{"compound": "α-SnSe", "space_group": "Pnma", "method": "optB86b-vdW", "formation energy per atom [eV per atom]": -0.5, "experimental value": "formation enthalpy -92 kJ/mol (298 K)"}
{"compound": "tetragonal TiSrBaO4", "space_group": "I4mm", "method": "DFT-r2SCAN", "electronic contribution to the dielectric constant from r2SCAN": 4.67}
{"compound": "monoclinic ZrMgAc2O6", "space_group": "P21/c", "method": "DFT-r2SCAN", "total (electronic + ionic) dielectric constant": 28}
{"compound": "cubic RhMgH3", "space_group": "Pm-3m", "method": "DFT-PBEsol", "formation energy per atom [eV per atom]": -0.4}
{"compound": "HgO2", "space_group": "C2/m", "method": "optB86b-vdW", "total magnetic moment per atom [μB per atom]": 0.0}
{"compound": "cubic SnCoFeSc", "space_group": "F-43m", "method": "DFT-r2SCAN", "formation energy per atom [eV per atom]": -0.2}
{"compound": "tetragonal GaCsI4", "space_group": "I-4", "method": "r²SCAN+rVV10", "volume per atom [Å³ per atom]": 43}
{"compound": "orthorhombic NbTaTe2I2", "space_group": "Imm2", "method": "r²SCAN+rVV10", "formation energy per atom [eV per atom]": -0.5}
{"compound": "tetragonal SnScNa", "space_group": "P4/nmm", "method": "DFT-r2SCAN", "electron effective mass in the lightest direction [mₑ]": 0.53, "maximum directional electron effective mass [mₑ]": 0.78, "electron DOS mass [mₑ]": 1.44, "CB to CB+1 separation ΔE at the CBM k-point [eV]": 0.28, "minimum CB to CB+1 separation ΔE_min around the CBM [eV]": 0.02, "m_h* along the lightest direction [mₑ]": 1.44}
{"compound": "trigonal Ag2BaS2", "space_group": "P-3m1", "method": "DFT-r2SCAN", "crystallographic density D_x [g cm⁻³]": 5.75, "energy relative to competing phases [meV/atom]": 19, "energy of cohesion [eV per atom]": 3.79}
{"compound": "monoclinic InSb2S4I", "space_group": "C2/m", "method": "derived from perturbation theory for the dielectric response (r²SCAN)", "maximum principal refractive index n_max": 3.36, "average Born effective charge of In [e]": 3.97}
{"compound": "Cd5Te4Cl2", "space_group": "C2", "method": "r²SCAN+rVV10, averaged at 300 K", "mean hole effective mass m_h* [mₑ]": 0.77}